Calculated properties

DFT-HSE06 predicts that Al2SbP (I-42d) (at 0.5 GPa) has a lattice parameter a of 9.971 angstrom, a length of lattice vector c of 8.234 angstrom, a crystal density of 3.354 g/cm^3, a mean nearest-neighbour distance of 2.446 angstrom, a smallest first-neighbour distance of aluminum of 2.393 angstrom and a distance from Al to its farthest first-shell neighbor of 2.619 angstrom.